| formula | symmetry | lab value | functional | result |
|---|---|---|---|---|
| KNO₃ | R3m | KNO3 (Pnma): density 2.1 g/cm³ (298 K), cohesive energy 1804.1 kJ/mol (enthalpy of atomisation at 298 K) | DFT (r2SCAN) | density 2.22 g/cm3; signed distance to the hull of all other phases (positive above) -142 meV/atom; cohesive energy 3.89 eV atom⁻¹ |
| BaHF | P4/nmm | - | r2SCAN+rVV10 | density 5.07 g/cm3; signed distance to the hull of all other phases (positive above) 50 meV/atom; cohesive energy 4.21 eV atom⁻¹ |
| rooseveltite (BiAsO₄) | - | density 7.14 g/cm³ (monoclinic, 298 K) | DFT (r2SCAN) | density 7.14 g/cm3; signed distance to the hull of all other phases (positive above) -135 meV/atom; cohesive energy 4.18 eV atom⁻¹ |
| Ba₇PbCl₁₆ | Fm3̄m | - | DFT (PBEsol) | density 3.88 g/cm3 |
| Ag₂CuTaSe₄ | P4̄2m | - | DFT (r2SCAN) | density 5.87 g/cm3; signed distance to the hull of all other phases (positive above) -8 meV/atom; cohesive energy 4.00 eV atom⁻¹ |
| BaInGaP₂ | P6̄m2 | - | DFT (r2SCAN) | density 4.90 g/cm3; signed distance to the hull of all other phases (positive above) 52 meV/atom; cohesive energy 3.55 eV atom⁻¹ |
| ZrSCl | Cmcm | - | r2SCAN+rVV10 | density 3.77 g/cm3; signed distance to the hull of all other phases (positive above) 22 meV/atom; cohesive energy 5.44 eV atom⁻¹; density of states at the Fermi level 0.36 per eV per atom |
| rock salt MgTe | - | MgTe (phase not stated): cohesive energy 132 kcal/mol (four-coordinate structure); MgTe (wurtzite, P63mc): density 3.85 g/cm³ | r2SCAN+rVV10 | density 4.85 g/cm3; cohesive energy 3.15 eV atom⁻¹ |